First-principles data

Calculations on N on O's site next to S on O's site in monoclinic HfO2 (space group P21/c) with HSE06 (remark: N_O–S_O(+7) has rearranged away from the named sites; N_O–S_O(+7) may not be converged; the host may rearrange around N_O(+6); N_O(+6) may not be converged; S_O(+8) may not be converged; a level of N_O–S_O may be missing) yield an association energy (positive means attraction) for Fermi level at the host's own trapped hole's level of -2.99 eV.